DFT results

Y3Ag4AsS8 (R-3m) by r2SCAN => average Bader charge of Ag 0.50 e, average Bader charge of Y 2.02 e, average Bader charge of As 0.91 e, average Bader charge of S -1.12 e
PbLaPaO$_2$ (I4mm) by r2SCAN => average Bader charge of Pb -1.38 e, average Bader charge of La 1.82 e, average Bader charge of Pa 2.25 e, average Bader charge of O -1.34 e
Be$_2$CoBr$_6$ (C2/c) by r2SCAN+U+rVV10 => average Bader charge of Be 1.69 e, average Bader charge of Co 1.11 e, average Bader charge of Br -0.75 e
Sc$_2$IrGa$_3$ (P6$_3$/mmc) by r2SCAN => average Bader charge of Sc 1.49 e, average Bader charge of Ir -1.96 e, average Bader charge of Ga -0.34 e